YRuO3 in Pnma; r²SCAN; volumetric mass density: 6.91 g/cc; decomposition energy (negative if stable): 76 meV per atom; cohesive energy: 6.23 eV per atom
monoclinic ordered Na0.5Li0.5GaSi2O6 in #5; r2SCAN+rVV10; volumetric mass density: 3.85 g/cc; decomposition energy (negative if stable): 5 meV per atom; cohesive energy: 5.86 eV per atom
tetragonal K2BaTa2O7 in #139; r2SCAN+rVV10; volumetric mass density: 6.56 g/cc; decomposition energy (negative if stable): -31 meV per atom; cohesive energy: 6.44 eV per atom